Computed values

| compound | space group | method | remark | LO phonon at Γ [cm⁻¹] | experimental value |
|---|---|---|---|---|---|
| RbCoF3 | Pm-3m | r2SCAN+U, with HSE06's ε∞ | the highest of several | 476 | - |
| rock-salt EuS | #225 | AM05 | the same as its TO mode, since it is a metal in this method | 216 | zone-centre LO phonon 278 cm⁻¹ (cubic, 2 K, IR measurement) |
| sulvanite Cu3VS4 | - | r2SCAN+D3 | the highest of several | 461 | - |
| anatase TiO2 | - | r2SCAN+D3 | the highest of several in any direction | 869 | - |